Computed values

Compound	Case	Method	Remark	Result
Mo-O bond breaking by HF₂⁻(aq) in MoO₃ modeled as a MoO₂(OH)-OMoO₂OH cluster	extra explicit waters: 3, etchant: 1 M, path: new group binds to the metal first	r2SCAN-D4/SMD//B3LYP-D4	this method missed its lab check; includes the metal's uptake of water; the metal may hold too few waters; forms with a further bridge, which can be much lower, were left out	free-energy difference at 25 °C (first intermediate, with the bond intact and a non-water entering group attached to the metal, minus separated reactants) -47.1 kJ mol⁻¹
breaking of the Zr-O bond in a cluster model of ZrO₂, Zr(OH)₃-OZr(OH)₃, by HF with H₃O⁺ participation in the aqueous phase	microsolvated by 3 additional H2O, c(preassociated etchant) = 1 mol/L, entering ligand first adds to the metal center	ωB97M-V/SMD//B3LYP-D4	this method missed its lab check; includes the metal's uptake of water; the metal may hold too few waters; forms with a further bridge, which can be much lower, were left out	free-energy difference at 25 °C (first intermediate, with the bond intact and a non-water entering group attached to the metal, minus separated reactants) -177.6 kJ mol⁻¹; free energy at 25 °C of the second activated complex (2 hydrogen transfers) relative to the sum of the individual reactant free energies -136.0 kJ mol⁻¹; second-intermediate free energy referenced to the free reactants (bond not yet broken, entering group other than water bonded to the metal, 25 °C) -182.1 kJ mol⁻¹; Gibbs free energy change from the isolated reactants to transition state 3 (zirconium–oxygen bond scission) at 25 °C -132.2 kJ mol⁻¹
Si–O bond cleavage in SiF₃-OSiH₃ (a cluster model of SiO₂) by F⁻ in aqueous solution	1 M etchant, 4 more waters treated explicitly, associative channel	LC-ωPBE-D3(BJ)/SMD//B3LYP-D4	this method missed its lab check	ΔG of the first intermediate (adduct) vs. separated reactants at 25 °C -25.5 kJ mol⁻¹; G_rel(TS2) at 25 °C (Si–O bond making, isolated reactants = 0) -8.6 kJ mol⁻¹; Gibbs energy ΔG of the 2nd intermediate (addition complex) relative to the infinitely separated reactants at 25 °C -28.0 kJ mol⁻¹; Int3 adduct free energy vs. free reactants (25 °C) 4.6 kJ mol⁻¹; free energy ΔG of the fourth reaction intermediate referenced to infinitely separated reactants (adduct, 25 °C) -8.5 kJ mol⁻¹; ΔG of TS5 (Si–O cleavage) vs. separated reactants at 25 °C -1.0 kJ mol⁻¹